Simulation summary

* one Sn adatom on unpassivated Si(100) with buckled Si–Si dimers in a p(2×2) arrangement, prior to any reaction with the substrate: HSE06+D3(BJ)//r2SCAN+rVV10 (remark: the same calculation in r2SCAN+rVV10 missed its lab check; may include a change of the surface itself; the program warned about an electronic state) adsorption energy relative to the isolated gas-phase atom (positive = exothermic) 3.47 eV
* a single Pt adatom on Pt(111), unreacted with the surface: PBEsol (remark: the same calculation in r2SCAN+rVV10 missed its lab check; the program warned about an electronic state) adsorption energy relative to the isolated gas-phase atom (positive = exothermic) 4.99 eV
* a single Cu adatom on bare bixbyite In2O3(111), unreacted with the surface: PBEsol (remark: the same calculation in r2SCAN+rVV10 missed its lab check) adsorption energy relative to the isolated gas-phase atom (positive = exothermic) 3.03 eV
* single Ir adatom on bare Si0.5Ge0.5(100), with buckled dimers (p(2×2)), any adsorbate–surface reaction included: r2SCAN+rVV10 (remark: this method missed its lab check; an atom lies within the surface; it reacts with the surface, and a lower structure may well be missing) adsorption energy relative to the isolated gas-phase atom (positive = exothermic) 6.31 eV
* single Cu adatom on Ru(0001), with a quarter layer of O in hcp hollows (2×2), prior to any reaction with the substrate: RPBE (remark: the same calculation in r2SCAN+rVV10 missed its lab check) adsorption energy relative to the isolated gas-phase atom (positive = exothermic) 2.31 eV
* a single Ta adatom on bare WC(0001), ending in W, unreacted with the surface: PBEsol (remark: the same calculation in r2SCAN+rVV10 missed its lab check) adsorption energy relative to the isolated gas-phase atom (positive = exothermic) 7.16 eV
* single Rh adatom on bare CoSi2(111), ending in a Si-Co-Si trilayer, any adsorbate–surface reaction included: r2SCAN+rVV10 (remark: this method missed its lab check; it reacts with the surface, and a lower structure may well be missing) adsorption energy relative to the isolated gas-phase atom (positive = exothermic) 6.67 eV
* single Rh adatom on hydroxylated α-Al2O3(0001), with 15.3 bridging OH per nm², prior to any reaction with the substrate: PBEsol (remark: the same calculation in r2SCAN+rVV10 missed its lab check) adsorption energy relative to the isolated gas-phase atom (positive = exothermic) 1.54 eV